Task: estimate the B3LYP-D4/C-PCM result for the second transition state in the aqueous cleavage of the Si-O bond of Si(OH)2F-OH by two HF (3 further explicit waters, etchant at 1 mol/L, its parts already together, associative path; at this point: Si-O breaks).
Answer: Si-O distance (bond to the leaving group) 2.208 Å and magnitude of the imaginary frequency 136 cm-1

Q: What does DFT (PBEsol) give for the band of the scissor of NH2 bonded to Hf and Si (3 modes per cell) at the reacting site after the step N-H* + HfI4 → N-HfI3* + HI on β-Si<sub>3</sub>N<sub>4</sub>(0001) surface terminated with 6.0 NH<sub>2</sub> and 6.0 NH per nm² (slab model with a cell area of 1.5 nm²) (remark: not checked against measurements; the product may have lower forms)?
A: The infrared intensity (per cell, field normal to the surface) is 18 km/mol.

Task: estimate the DFT (r2SCAN) result for a Ga atom (bonded to 4 O at 1.79 to 1.90 Å) in amorphous In-Ga-Zn-O (In:Ga:Zn = 1:3:2) (defect-free quenched configuration #8) (remark: such values missed their lab check; a learned potential made the glass).
Answer: quadrupole coupling C_Q of ⁷¹Ga -21.5 MHz and field-gradient asymmetry η 0.84

Q: What does RPBE ΔSCF on r²SCAN+rVV10 geometries give for an N atom (in C2H6N; bonded to 2 C, and to Ti of the surface) of the adsorbed product of the step Sn(NMe2)4 → Sn(NMe2)3* + NMe2* on bare TiN(100) (coverage 0.86 per nm²) (remark: not checked against measurements; the product may have lower forms; the hole is probably overscreened in this small cell)?
A: The core-level N 1s binding-energy shift (relative to N bonded to 2 C and Sn in gaseous Sn(NMe2)4, after adding the adsorbate-free surface's work function) is -2.79 eV.

Q: What does r²SCAN + one-dimensional multiphonon theory with HSE06 coupling give for Cu on Ge's site in rutile GeO2 (P42/mnm) (net spin 2 μB at charge -1 and 1 μB at charge -2) (remark: such values missed their lab check badly, and real capture can be far faster)?
A: The direct multiphonon capture cross-section at 300 K (electron capture at charge -1) is 4.7e-18 cm².

Task: estimate the r²SCAN on HSE06 geometries result for a Hg substitutional on Si in 4H-silicon carbide (4H polytype, charge 0, spin 1, on the hexagonal site of Si, about Cs symmetry, nucleus: Hg with 4 C at 2.12 to 2.21 Å, part of the defect, 2.21 Å from the atom with the most spin).
Answer: net spin on the atom (in its Voronoi cell) 0.202 electrons

Task: estimate the DFT (r2SCAN) result for brittle cleavage on a (100) plane containing an interstitial hydrogen layer in gallium(III) oxide (Ga<sub>2</sub>O<sub>3</sub>) (C2/m) (β-gallia structure, axes ordered b < c < a, monoclinic angle 104°, H coverage 11.29 nm⁻² or 2 per 2D primitive cell, neutral cell, cleavage across a 1.83 Å interplanar gap, both faces O-terminated, H left on the relaxed surfaces after cleavage) (remark: may be a surface state).
Answer: depth of the highest filled level below the vacuum level (of the face with H) 6.76 eV

Q: What does PW6B95-D3(BJ)//ωB97X-D3(BJ) give for the product complex of the gas-phase ligand exchange Rh(hfac)(CO)2 + AlH(CH3)2 → RhH(CO)2 + Al(hfac)(CH3)2 (singlet; hfac: hexafluoroacetylacetonate) (remark: not checked against measurements)?
A: The enthalpy at 298 K relative to the separated reactants is -214.9 kJ/mol.

Q: What does DFT (r2SCAN) give for a Cl substitutional on S complexed with a H interstitial defect in zinc blende ZnS (charge 0, C2v symmetry, local vibrational mode: the 4th highest of 4, in a phonon gap) (remark: its lab check passed, but had no case like this)?
A: The isotope shift of the harmonic wavenumber (³⁷Cl in place of ³⁵Cl at the defect's Cl) is -4.3 cm-1.

Task: estimate the harmonic transition-state theory on RPBE//rev-vdW-DF2 result for Al(acac)(CH<sub>3</sub>)(ads) → Al(acac)(ads) + CH<sub>3</sub>(ads) on Rh(100) (acac: acetylacetonate).
Answer: log10 of the forward rate constant in s⁻¹ (200 °C) 3.2, log10 of the forward rate constant in s⁻¹ (300 °C) 4.7, log10 of the forward rate constant in s⁻¹ (400 °C) 5.8 and log10 of the backward rate constant in s⁻¹ (300 °C, per site at unit coverages) 8.9

Task: estimate the DD-r²SCAN result for a C substitutional on Al in α-aluminum oxide (μ<sub>tot</sub>(q = -2) = 1 μB, μ<sub>tot</sub>(q = -3) = 2 μB) (remark: one charge is never the lowest (negative U); the spin is unsure; such values missed their lab check).
Answer: emission width at 0 K (electron capture at charge -2) 0.67 eV and emission width at 0 K (hole capture at charge -3) 0.75 eV

Task: estimate the hybrid DFT (HSE06) result for a B substitutional on Sb in ordered AlSb<sub>0.75</sub>As<sub>0.25</sub> (P-43m) (alloy with an ordered atomic arrangement).
Answer: distance from the B atom to its nearest neighbour, Al (charge -1) 2.17 Å, displacement of the B atom from the lattice site (charge -1) 0.02 Å, distance from the B atom to its nearest neighbour, Al (charge -2) 2.10 Å and displacement of the B atom from the lattice site (charge -2) 0.02 Å

Q: What does HISS give for an Ag substitutional on Al in aluminum nitride (AlN) (μ<sub>tot</sub>(q = 0) = 2 μB, μ<sub>tot</sub>(q = -1) = 1 μB) (remark: from an extrapolated curve; such barriers missed their lab check, and real ones can be far lower)?
A: The classical capture barrier from the configuration-coordinate curves (hole capture at charge -1) is 1.11 eV.

Task: estimate the r²SCAN+rVV10 result for AlN in the flat-layer P6_3/mmc-type hexagonal structure (planarity imposed), with Mg on 16.7% and Zr on 16.7% of cation sites (on a wurtzite-phase (0001) template at +2% epitaxial strain, single quasirandom Al<sub>32</sub>Mg<sub>8</sub>Zr<sub>8</sub>N<sub>48</sub> supercell).
Answer: effective coordination number of N 3.9 and mean bond length of N 1.943 Å

Q: What does harmonic transition-state theory on r²SCAN+rVV10//rev-vdW-DF2 give for the reaction cyclo[CH<sub>2</sub>CH<sub>2</sub>CH<sub>2</sub>CH<sub>2</sub>CH<sub>2</sub>CH]* → cyclo[CH<sub>2</sub>CH<sub>2</sub>CH<sub>2</sub>CH<sub>2</sub>CHCH]* + H* on Si-terminated Mo<sub>5</sub>Si<sub>3</sub>(110) (remark: the same calculation in rev-vdW-DF2 missed its lab check on barriers; the barrier may be too low, as DFT didn't follow the whole path)?
A: The log10 of the forward rate constant in s⁻¹ (200 °C) is 1.8, the log10 of the forward rate constant in s⁻¹ (300 °C) is 3.7, the log10 of the forward rate constant in s⁻¹ (400 °C) is 5.1 and the log10 of the backward rate constant in s⁻¹ (300 °C, per site at unit coverages) is -1.1.

Q: What does DD-r²SCAN give for a vacancy of Mg in MgO (Fm-3m) (net spin 3 μB at charge +1 and 2 μB at charge 0)?
A: The mass-weighted displacement ΔQ between the charge states (+1/0) is 1.61 amu^½ Å and the largest displacement of an atom between the charge states (+1/0) is 0.15 Å.